Simulation summary

- amorphous (SnO2)0.604(ZnO)0.213(In2O3)0.101(Ga2O3)0.083: r2SCAN with HSE06's shift (remark: a learned potential made the glass) refractive index at 633 nm 2.065
- amorphous (In2O3)0.626(SnO2)0.293(ZrO2)0.081: r2SCAN with HSE06's shift (remark: a learned potential made the glass) refractive index at 633 nm 2.121
- amorphous (In2O3)0.541(Ga2O3)0.098(ZnO)0.197(SnO2)0.164: r2SCAN with HSE06's shift (remark: a learned potential made the glass) refractive index at 633 nm 2.113
- amorphous Si52C38O10 (at.%, mass density 2.305 g cm⁻³): r2SCAN with HSE06's shift (remark: a learned potential made the glass; this method failed a lab check: refractive index) refractive index at 633 nm 2.721